DFT results

Crystal, Space group, Functional, Calculated E_gap [eV]
Pt12Ga3Si, "P4/mmm, No. 123", r2SCAN meta-GGA, 0.00